Computed values

Within DFT (LDA), BaFe₂PAs(100) surface (space group I4mm) (film 3.8 angstroms in thickness) is found to have a work function φ of 4.53 eV.
Within HSE06@PBE, In₂GaP₂As(010) surface (space group Imm2) (film 12.2 angstroms in thickness) is found to have a calculated E_gap of 1.69 eV.